DFT results

## AlGa<sub>2</sub>PSb<sub>2</sub> (P3m1), -2% biaxial strain in the (10-10) plane
DFT (PBEsol) results
lowest optical-branch frequency at the BZ center (negative for an imaginary mode): 38.44 1/cm

## GaAl4P2N3 (C2)
r2SCAN meta-GGA results
a: 10.60 Å
b-axis lattice constant: 4.804 Å
unit-cell edge length c: 7.589 Å
crystallographic density D<sub>x</sub>: 3.378 g/cc
mean nearest-neighbour (NN) spacing: 2.005 Å
∠(a, c) of the conventional cell: 134.2 deg

## InRu<sub>3</sub>Sc<sub>4</sub> (P4/mmm)
r2SCAN meta-GGA results
density of states N(E) averaged over approximately E<sub>F</sub> ± 0.2 eV: 0.531 states/eV per atom

## Bi<sub>2</sub>TiZr<sub>3</sub>As<sub>2</sub> (P3m1)
r2SCAN+SOC results
atomic volume: 22.3 Å3/atom

## Zn<sub>2</sub>Be<sub>2</sub>STe<sub>3</sub> (Pmm2)
PET-MAD-S 1.6 (machine-learned potential) results
formation energy from the elements: -0.61 eV/atom

## AlAu<sub>6</sub>Mo (P4/mmm)
DFT (PBEsol) results
remark: not the ground state
density of states N(E) averaged over approximately E<sub>F</sub> ± 0.2 eV: 0.675 states/eV per atom
spin polarization ratio near the Fermi energy: -19.24 %
G<sub>H</sub>: 25.95 GPa
Young's modulus (Voigt–Reuss–Hill average): 74.00 GPa
elastic tensor component C<sub>11</sub>: 186.6 GPa
elastic tensor component C<sub>12</sub>: 147.7 GPa

## Ca<sub>4</sub>Sr<sub>2</sub>GeO<sub>8</sub> (I4/mmm)
vdW-DF results
directionally averaged hole effective mass (harmonic mean): 1.125 m₀

## RbSnAs (P3m1)
LC-ωPBE results
theoretical band gap E<sub>g</sub>: 4.61 eV

## InGa2AlSb2As2 (Cm), -1% uniaxial strain along [001]
r2SCAN meta-GGA results
atomic volume: 27.1 Å3/atom

## CaScPt2Zn (I-4m2)
DFT (PBEsol) results
ρλ along the c-axis: 13.80 10⁻¹⁶ Ω m²

## Sn<sub>3</sub>Si<sub>7</sub> (I-4m2), -3% uniaxial strain along [110]
GFN1-xTB (tight binding) results
atomic volume: 24.7 Å3/atom

## Ti<sub>3</sub>STe<sub>5</sub> (P3m1), on the lattice of Zr3STe5
rVV10 results
lowest optical-branch frequency at the BZ center (negative for an imaginary mode): 13.66 1/cm

## InGa4As2Sb3 (Imm2)
HSE06 hybrid DFT results
electron band mass: 0.03 m₀

## Sn<sub>2</sub>NaCsSb<sub>2</sub> (P-3m1)
WC results
formation energy from the elements: -0.31 eV/atom

## AgNaSn2Br6 (R3), on the lattice of AgNaSn2Cl6
HSE06 hybrid DFT results
remark: without LO-TO splitting
highest phonon wavenumber at q = 0 (without LO–TO splitting): 174 1/cm

## Mg3ZnO4 (Pmmm), +2.4% biaxial strain in the (001) plane, other dimensions held
HSE06 hybrid DFT results
theoretical lowest direct bandgap: 5.032 eV